Calculated properties

[binary-encounter-Bethe (BEB) theory on G0W0 levels//ωB97X-D3(BJ)] gaseous GeMe2Cl, name: chlorodimethylgermanium (remark: not checked against measurements): electron-impact ionization rate coefficient (Maxwellian electrons, kT = 2 eV) = 4.6e-16 m³/s, electron-impact ionization rate coefficient (Maxwellian electrons, kT = 3 eV) = 3.4e-15 m³/s, electron-impact ionization rate coefficient (Maxwellian electrons, kT = 5 eV) = 2.1e-14 m³/s, electron-impact ionization rate coefficient (Maxwellian electrons, kT = 10 eV) = 1e-13 m³/s
[DFT-r2SCAN] GaN in P6_3mc, substitutional Co on the Ga site at a perfect basal ⟨a⟩ screw dislocation, Burgers vector 1/3⟨11-20⟩, line along ⟨11-20⟩, core structure: shuffle set, in the middle of a six-membered ring, one defect per 12.7 Å of line (remark: this method missed its lab check in Si): binding energy to the dislocation (positive if they attract, Fermi level 0.16 eV above the valence band) = 0.79 eV, binding energy to the dislocation (positive if they attract, Fermi level 2.15 eV above the valence band) = 0.69 eV
[harmonic transition-state theory on rev-vdW-DF2] Zn(C2H5)(acac)(ads) → Zn(C2H5)(ads) + acac(ads) on Co(0001), acac: acetylacetonate (remark: this method missed its lab check on barriers; the path may not begin at the reactant's pose; no saddle, as the path falls straight to the products): log10 of the backward rate constant in s⁻¹ (300 °C, per site at unit coverages) = 8.8, log10 of the reaction probability per collision from the gas (300 °C) = 0.0
[a mean-field microkinetic model on r²SCAN+rVV10//rev-vdW-DF2 (worse than guessing on published processes)] thermal MoSi2 ALD on Si-terminated hexagonal MoSi2(10-11) using a MoOCl4/SiH2I2 pulse sequence, doses: 10 Pa for 2 s then 100 Pa for 10 s, with 5 s purges (remark: this model missed its lab check; some by-products' volatility is assumed; saturation is unsure, as dense layers rebuild the surface; no growth of MoSi2, with solid MoCl2 favoured; that may be false, as this functional puts deposition too far uphill): net Mo growth per cycle (200 °C) = 0.00 atoms/nm², net Si growth per cycle (200 °C) = 0.00 atoms/nm²
[r²SCAN with semicore states] amorphous In-Zn oxide (In:Zn = 2:1), O atom (bonded to 2 In and 2 Zn at 1.96 to 2.20 Å), defect-free, quenched sample 5 (remark: such values missed their lab check; a learned potential made the glass; the sign means little, as η is near 1): quadrupole coupling C_Q of ¹⁷O = 1.92 MHz
[rev-vdW-DF2] HCHO* dissociation to HCO* and H* on the Ru(0001) surface at a Cp precoverage of 1.9 nm⁻², 1.59 nm² cell (remark: this method missed its lab check on clean surfaces' barriers; a reactant or product has no intact minimum; the clean surface's cell may differ in width): energy of the transition state less that on the clean surface, both relative to the gas = 0.00 eV
[DFT-HSE06] an O vacancy holding one H in amorphous In-W oxide (In:W = 5:1), mean over 3 sites with 3 In around the site (remark: a learned potential made the glass; not checked against measurements; in r2SCAN it would probably ionise first at some sites): lowest single-hop barrier (charge +1, from H on metal to a hydroxyl) = 1.03 eV
[PBEsol on HSE06 geometries] 4H-SiC in P63mc, interstitial Ag, 4H polytype, charge 0, spin 1/2, about Cs symmetry, nucleus: C with 4 Si at 1.88 to 1.90 Å, 2.88 Å from the atom with the most spin, mean of 2 alike (remark: this charge is never the stable one): isotropic ¹³C hyperfine coupling a = 12.5 MHz, axial ¹³C hyperfine coupling b (A∥ = a + 2b) = 2.75 MHz, net spin on the atom (in its Voronoi cell) = 0.034 electrons
[DD-r²SCAN] baddeleyite (ZrO2), complex formed by La at the Zr position and Al at the Zr position, in its lowest form at each charge (remark: not checked against measurements): relaxation volume (charge -2, Fermi level at the valence band top) = 10.8 Å³, relaxation volume (charge -2, Fermi level at the conduction band bottom) = 10.2 Å³, slope of the formation energy with tensile biaxial strain in the (001) plane (charge -2, Fermi level at the valence band top) = -104 meV/%, slope of the formation energy with tensile strain under uniaxial stress along [100] (charge -2, Fermi level at the valence band top) = -140 meV/%
[DFT-r2SCAN] amorphous InGaZnO4, O vacancy holding one H (charge 0; as H on metal; the missing O was bonded to 2 Ga and 1 Zn; nearest metals Ga at 1.7 Å, Ga at 1.8 Å, Zn at 2.0 Å, Zn at 3.8 Å and In at 3.8 Å) (remark: not checked against measurements; a learned potential made the glass; it may ionize in a larger cell; this form is never the stable one in HSE06): standard deviation of the whole ESR pattern from In, Ga and H hyperfine splittings = 86.6 mT, standard deviation of the whole ESR pattern from In, Ga and H hyperfine splittings (without the nucleus that adds most) = 7.5 mT, participation ratio of the spin (as a share of a cell of about 170 atoms) = 0.034
[binary-encounter-Bethe (BEB) theory on G0W0 levels//ωB97X-D3(BJ)] gaseous WOCl4(OMe2), name: tetrachloro(dimethyl ether)oxotungsten (remark: not checked against measurements): total electron-impact ionization cross section at 100 eV = 26.7 Å², total electron-impact ionization cross section at 200 eV = 21.2 Å², total electron-impact ionization cross section at 500 eV = 12.4 Å², total electron-impact ionization cross section at 1000 eV = 7.54 Å²
[transition-state theory on rev-vdW-DF2//r²SCAN+rVV10] hydrogen-terminated germanium (111) with one Ge-H bond per top-layer atom, etch step Br2(g) → Br (on a further Ge) + Br (on the site's own Ge), with the surface's Ge-Ge and Ge-Ge (the named bond) parted, and Ge-H formed (the first reaction of Br2 near the Ge-Ge back bond of (*Ge)3GeH), 1.25 nm² cell (remark: r2SCAN+rVV10 missed its lab check on barriers; a lower path may exist; another bond may react more easily): log10 of the rate of crossing the barrier in s⁻¹ (from the gas at 1 Torr, per free site, 25 °C) = -0.1, log10 of the rate of crossing the barrier in s⁻¹ (from the gas at 1 Torr, per free site, 250 °C) = 1.3, log10 of the rate of crossing the barrier in s⁻¹ (from the gas at 1 Torr, per free site, 600 °C) = 2.1, log10 of the rate constant of crossing the barrier in s⁻¹ (from the adsorbed state, 25 °C) = 2.9, log10 of the rate constant of crossing the barrier in s⁻¹ (from the adsorbed state, 250 °C) = 7.4, log10 of the rate constant of crossing the barrier in s⁻¹ (from the adsorbed state, 600 °C) = 9.9
[r²SCAN+rVV10] bilayer of α-In2Se3-type In2S3 (fourfold side down) on α-In2Se3-type In2S3 (fourfold side up) in AcBbA AbBcA stacking, at +2% biaxial strain, sites lettered from the bottom, anions in capitals (remark: not checked against measurements; a layer's own planes slip at some shifts, so it may keep its form only by symmetry): energy relative to AcBbA BcCaB stacking = 100.48 meV per unit cell, interlayer spacing between the facing atomic planes = 3.824 Å
[r²SCAN+rVV10] (101) surface of α-cristobalite SiO2 with 4.9 Q³ silanols/nm², band of the rock of CH3 bonded to C (the higher in wavenumber of 2 such; 2 modes per cell) at the reacting site after the step O-H* + Hf(MeCp)2Me(OMe) → O-Hf(MeCp)2Me* + MeOH, 1.6 nm² cell (remark: not checked against measurements; the product may have lower forms): infrared intensity (per cell, field normal to the surface) = 49 km/mol
[RPBE on rescaled r²SCAN geometries] IrAl in Pm-3m, bound Ar–vacancy pair, with the vacancy on the Ir site, (remark: not checked against measurements; the real crystal is probably full of vacancies, unlike this ideal one; the small cell strains the interstitial, raising its energy): log10 of the vacancies per host atom needed to trap half of the Ar (100 °C) = -88.6, log10 of the vacancies per host atom needed to trap half of the Ar (400 °C) = -49.0, log10 of the vacancies per host atom needed to trap half of the Ar (800 °C) = -30.7
[r²SCAN+rVV10] cluster of 4 Bi atoms on the clean W termination of WC(0001), lowest form found, unreacted with the surface (remark: this method missed its lab check; a larger cell may hold a lower, longer shape): binding energy per atom against isolated adatoms (positive if bound) = 0.07 eV, energy to detach one atom as an isolated adatom = 0.07 eV, binding energy per atom against free atoms (positive if bound) = 4.25 eV, energy to split into adsorbed clusters of 2 and 2 atoms = 0.45 eV